DFT results

V3AsTe3 [P63/m] by r2SCAN => shortest V–As bond length 2.55 Å, shortest V–Te bond length 2.73 Å
PaHCl2 [P63/mmc] by r2SCAN+rVV10 => shortest Pa–H bond length 2.19 Å, shortest Pa–Cl bond length 2.89 Å
Sc2FeRu4RhB2 [P4/mbm] by r2SCAN => shortest Ru–B bond length 2.17 Å, shortest Rh–B bond length 2.25 Å, shortest Sc–B bond length 2.57 Å, shortest Fe–Ru bond length 2.58 Å
CrNbSe4S [P21/m] by r2SCAN+rVV10 => NN Se–Se separation 2.37 Å, shortest Cr–S bond length 2.42 Å, shortest Cr–Se bond length 2.49 Å, shortest Nb–S bond length 2.53 Å
Ir2ZnSn [I4/mmm] by r2SCAN => shortest Ir–Sn bond length 2.72 Å, shortest Ir–Zn bond length 2.72 Å
Hf3Fe8Si [R3m] by r2SCAN => NN Fe–Fe separation 2.42 Å, shortest Fe–Si bond length 2.76 Å, shortest Hf–Fe bond length 2.79 Å
Sc3ZrNi [C2/m] by r2SCAN => shortest Sc–Ni bond length 2.63 Å, NN Zr–Zr separation 3.04 Å
La4IrSn [P21/m] by r2SCAN => shortest La–Ir bond length 2.84 Å, shortest La–Sn bond length 3.29 Å
Y2Cu3Zn4Al [P-4m2] by r2SCAN => shortest Cu–Zn bond length 2.39 Å, shortest Zn–Al bond length 2.50 Å, shortest Y–Cu bond length 3.05 Å
Pu2H3Cl [P-3m1] by r2SCAN => shortest Pu–H bond length 2.28 Å, NN H–H separation 2.48 Å, shortest Pu–Cl bond length 3.02 Å
CaLaGa2 [Amm2] by r2SCAN => NN Ga–Ga separation 2.63 Å, shortest Ca–Ga bond length 3.20 Å, shortest La–Ga bond length 3.22 Å
HfTaN3 [Pnma] by r2SCAN => shortest Ta–N bond length 2.06 Å, shortest Hf–N bond length 2.15 Å